First-principles data

formula & case & theory & remark & Ga 2p XPS binding energy shift vs. the mean over Ga atoms in the defect-free film [eV] \\
\hline
amorphous InGaZnO$_{4}$ quenched at 3 K/ps & Ga atom (neighbours O at 1.83, 1.90, 1.95 and 2.05 Å; H at 1.70 Å; nearest metal Zn at 2.90 Å; 1.7 Å from the defect) at interstitial H (charge -1; as H on metal; nearest metals Ga at 1.7 Å, Zn at 1.9 Å, Ga at 2.4 Å, Ga at 2.6 Å and Ga at 3.2 Å) & LAK ΔSCF on r²SCAN geometries & not checked against measurements; a learned potential made the glass; usually not the lowest form at this charge; without the cell's charged background, about 0.2 eV higher per unit of positive charge & -0.22 \\